* Ga2SSe2 [Imm2]: PBEsol volume 23.4 Å³ per atom
* RbCd2BO3BrCl [R3]: PBEsol volume 25.8 Å³ per atom